Computed values

HSE06 run on O vacancy plus 2 F near the a-SiO2/a-InGaZnO4 heterointerface, model 2, in the amorphous SiO2, 5.7 Å away from interface 1 (remark: one site in one model; shallow levels aren't counted) finished: equilibrium charge state over the entire bandgap of amorphous InGaZnO4 = 0.00 e
TASK run on oxygen vacancy near the a-HfO2/a-InGaZnO4 interface, in the amorphous HfO2, 5.7 Å away from interface 1 (remark: one site in one model; shallow levels aren't counted; a lower structure may be missing) finished: equilibrium charge state over the entire bandgap of amorphous InGaZnO4 = 2 e
TASK run on Al on Ga's site with added F near the interface of amorphous Al2O3 on amorphous InGaZnO4, 2.2 Å into the amorphous InGaZnO4 from interface 1 (remark: one site in one model; shallow levels aren't counted) finished: equilibrium charge state over the entire bandgap of amorphous InGaZnO4 = -1 e